First-principles data

| Compound | Symmetry | Case | Functional | Result |
|---|---|---|---|---|
| magnesium zinc oxide Mg<sub>2</sub>ZnO<sub>3</sub> | Immm, orthorhombic | (001) facet, 13.6-Å-thick slab | HSE06@PBE | calculated minimum direct energy gap 3.067 eV |
| HfSnSiGeO<sub>8</sub> | Cmm2, orthorhombic | - | MACE-MPA-0 (machine-learned potential) | B<sub>0</sub> 214 GPa |